Crystal	Space group	Theory	Remark	Mixing energy relative to Au₄Al₃ and Ag₄Al₃ in the I4/mmm structure [meV atom⁻¹]
Ag₅Au₃Al₆	No. 38	mBEEF	doubtful: it includes the strain energy of another functional's geometry	-5.346